crystal & symmetry & functional & states at the Fermi level [per eV per atom] \\
\hline
Au1 La2 N1 Ni1 & P4/mmm & r²SCAN & 0.77 \\
Ca3 Ni1 Zn2 & Pnma & r²SCAN & 0.68 \\
Al3 Ge2 Pt1 Sr3 & P6̄2m & r²SCAN & 0.38 \\
Cr1 Ni1 Rh2 & Pmmm & r²SCAN & 1.13 \\
Y5Pd2Sn & I4/mcm & r²SCAN & 0.90 \\
Al5 Pd6 Zn1 & Immm & r²SCAN & 0.30 \\
Mg2MnPd3 & C2/m & r²SCAN & 0.31 \\
Ba4 O12 Sb3 Sr1 & Im3̄m & r²SCAN & 0.11 \\